Calculated properties

DFT-LDA predicts that fluorite-type purple plague (+1% (111) biaxial strain) has an average DOS within approximately ±0.2 eV of the Fermi level of 0.305 states/eV per atom, an average Fermi velocity of 10.72 10⁵ m/s, a strain-induced change in total energy of 1.753 meV/atom and an average in-plane stress (tensile positive) of 1.819 GPa.